Computed values

compound	space group	theory	remark	energy of formation [eV per atom]
Se4V2Zn	No. 12	GGA-PBEsol	-	-0.66
As2Ga5Sb3	No. 160	PET-MAD-S 1.6 (machine-learned potential)	-	-0.29
SrPdPb3	I4mm	PET-OMat-S (machine-learned potential)	-	-0.37
FeMnNiPt	No. 47	BLYP	doubtful: it includes the strain energy of another functional's geometry	-0.16
TaVW2	No. 225	HSE	-	-0.04
MgPb2Te4Zn	No. 82	PET-OMat-S (machine-learned potential)	-	-0.43
Co3Cu6TiZr2	No. 63	r²SCAN	-	-0.09
Al3As4In2Sb	No. 44	MS1	-	-0.38
FeO6Pb2Ti	No. 225	DFT-LDA	doubtful: it includes the strain energy of another functional's geometry	-2.18
AgGa2PSe2	No. 119	r²SCAN	-	-0.51
CaHfO6Pb2	No. 216	AM05	-	-1.93
Cs2O4Te	No. 139	HSE	doubtful: it includes the strain energy of another functional's geometry	-1.30
Hf7P3	P63mc	r2SCAN+SOC	doubtful: it includes the strain energy of another functional's geometry	-0.91
Al7As2N2P3	No. 160	PET-OMAD-S (machine-learned potential)	-	-0.50
CoNiPtRu3	No. 99	SevenNet-l3i5 (machine-learned potential)	-	0.13
Co2MgSi	No. 225	PET-OMat-S (machine-learned potential)	-	-0.31
Sn5Se6	R-3m	SCAN+rVV10	doubtful: it includes the strain energy of another functional's geometry	-0.36
F2O2Pd	No. 2	SevenNet-0+D3(BJ) (machine-learned potential)	-	-0.74
Pu4BiN3	Pm-3m	GGA-PBEsol	doubtful	-0.28
Ge3HfRu4	No. 47	HSE	doubtful: it includes the strain energy of another functional's geometry	-0.59
Br4GePb	No. 12	rVV10	-	-1.02
FeGe3Ir4Mg2	No. 115	PET-OMat-S (machine-learned potential)	-	-0.28
Ti2Fe3Al	P4/mmm	WC	-	-0.46
BaAgAlGa2	Imm2	SevenNet-l3i5 (machine-learned potential)	-	-0.38